- Sr₃EuRhO₆ (R-3c), absolute temperature 300 K: r2SCAN meta-GGA cubic forces at classical thermal displacements percent of harmonic 15, four phonon percent of heat carrying phonons scattering 5, tunnelling percent of conductivity 9
- CsCr₅S₈ (C2/m), absolute temperature 300 K: r2SCAN meta-GGA cubic forces at classical thermal displacements percent of harmonic 16, four phonon percent of heat carrying phonons scattering 7, tunnelling percent of conductivity 2
- β-Zn₃As₂O₆, absolute temperature 300 K: r2SCAN meta-GGA cubic forces at classical thermal displacements percent of harmonic 17, four phonon percent of heat carrying phonons scattering 25, tunnelling percent of conductivity 20
- CaMgSi (Pnma), absolute temperature 600 K: r2SCAN meta-GGA cubic forces at classical thermal displacements percent of harmonic 25, four phonon percent of heat carrying phonons scattering 12, tunnelling percent of conductivity 11
- Sr₂MnZrS₅ (Cmc2₁), absolute temperature 300 K: r2SCAN meta-GGA cubic forces at classical thermal displacements percent of harmonic 19, four phonon percent of heat carrying phonons scattering 10, tunnelling percent of conductivity 15
- Am₂Ge₂O₇ (Fd-3m), absolute temperature 600 K: r2SCAN meta-GGA cubic forces at classical thermal displacements percent of harmonic 18, four phonon percent of heat carrying phonons scattering 7, tunnelling percent of conductivity 17
- TeSe (P1), absolute temperature 600 K: r2SCAN+rVV10 cubic forces at classical thermal displacements percent of harmonic 29, four phonon percent of heat carrying phonons scattering 12, tunnelling percent of conductivity 13
- BaZnO₂ (P3₁21), absolute temperature 300 K: r2SCAN meta-GGA cubic forces at classical thermal displacements percent of harmonic 21, four phonon percent of heat carrying phonons scattering 10, tunnelling percent of conductivity 9
- patrónite (VS₄), absolute temperature 300 K: r2SCAN+rVV10 cubic forces at classical thermal displacements percent of harmonic 17, four phonon percent of heat carrying phonons scattering 11, tunnelling percent of conductivity 3
- weberite-type Ho₃TaO₇, absolute temperature 300 K: r2SCAN meta-GGA cubic forces at classical thermal displacements percent of harmonic 14, four phonon percent of heat carrying phonons scattering 17, tunnelling percent of conductivity 24
- MnGaSe₃ (Cmc2₁), absolute temperature 300 K: r2SCAN+rVV10 cubic forces at classical thermal displacements percent of harmonic 20, four phonon percent of heat carrying phonons scattering 7, tunnelling percent of conductivity 2
- Al₃CrO₆ (Pc), absolute temperature 300 K: r2SCAN+U cubic forces at classical thermal displacements percent of harmonic 11, four phonon percent of heat carrying phonons scattering 2, tunnelling percent of conductivity 2
- Sr₃ScIrO₆ (R-3c), absolute temperature 600 K: r2SCAN meta-GGA cubic forces at classical thermal displacements percent of harmonic 21, four phonon percent of heat carrying phonons scattering 10, tunnelling percent of conductivity 16
- κ-Ga₂O₃, absolute temperature 600 K: r2SCAN meta-GGA cubic forces at classical thermal displacements percent of harmonic 19, four phonon percent of heat carrying phonons scattering 31, tunnelling percent of conductivity 55
- Ca₂MgS₃ (P-3m1), absolute temperature 300 K: r2SCAN meta-GGA cubic forces at classical thermal displacements percent of harmonic 17, four phonon percent of heat carrying phonons scattering 18, tunnelling percent of conductivity 4
- BaY₂O₄ (Pnma), absolute temperature 300 K: r2SCAN meta-GGA cubic forces at classical thermal displacements percent of harmonic 15, four phonon percent of heat carrying phonons scattering 5, tunnelling percent of conductivity 7